DFT results

Cd2HgMgS4 (space group R3m) by hybrid DFT (HSE06) → electron effective mass 0.16 m₀
In2PSb (space group Pmc21) by r²SCAN0 → computed VBM–CBM gap 1.34 eV